DFT results

Ba4AsSe2Br (P2/m) by PBEsol -> electron band mass 0.33 m0
ordered Rb₁.₅K₀.₅Se (P4̄m2, tetragonal) by LDA -> electron band mass 0.30 m0
Zn₃S₂Te (I4̄m2, tetragonal) by LDA -> electron band mass 0.14 m0
Sc₂InAl₃N₆ (P3m1, trigonal) by N12 -> electron band mass 0.52 m0
CaPb₂F₆ (Immm, orthorhombic) by AM05 -> electron band mass 0.75 m0
CsRb₂Na₃As₂ (R3̄m, rhombohedral) by r2SCAN -> electron band mass 0.14 m0
CaCu₂Se₂ (P3̄m1, trigonal) by HISS+SOC -> electron band mass 0.17 m0
Na₃TaS₄ (I4̄2m, tetragonal) by HISS -> electron band mass 1.00 m0
LaZrTaO₆ (P3̄1c, trigonal) by r2SCAN+D3(BJ)-ATM -> electron band mass 1.86 m0
BaCaSbBr (R3̄m, rhombohedral) by TPSS -> electron band mass 0.66 m0
Mg₃Zn₃HfO₈ (C2/m, monoclinic) by PBEsol -> electron band mass 0.27 m0
NaCuHgSiSSe₃ (P1, triclinic) by HSE06 -> electron band mass 0.17 m0
YBiO₂I₂ (P4mm, tetragonal) by MS2 -> electron band mass 0.26 m0
InGeS3 (P-31m) by r2SCAN+D3(BJ) -> electron band mass 0.20 m0
Na₂LiInBr₆ (R3, rhombohedral) by LDA -> electron band mass 0.55 m0
K₃Nb₂BiO₉ (P3̄m1, trigonal) by LAK -> electron band mass 0.33 m0
MgZn₂Sn₃O₆ (Fmm2, orthorhombic) by r2SCAN -> electron band mass 0.27 m0
Cu₂GeCl₆ (R3̄, rhombohedral) by TM -> electron band mass 0.46 m0
Cu₂ScAlSe₄ (I4̄2m, tetragonal) by TASK -> electron band mass 1.15 m0
BaB₂SiTe₆ (P1, triclinic) by r2SCAN (remark: doubtful) -> electron band mass 0.56 m0
TiMnIrSn (F4̄3m, cubic) by PBEsol (remark: doubtful: the gap is so narrow that the bands may be inverted) -> electron band mass 0.68 m0
ZnCdAl₂Cl₈ (P1, triclinic) by optB88-vdW -> electron band mass 0.72 m0
Ba2TaNbO7 (Cm) by SG4 -> electron band mass 0.57 m0
InGaBP3 (Cm) by r2SCAN (remark: doubtful) -> electron band mass 0.36 m0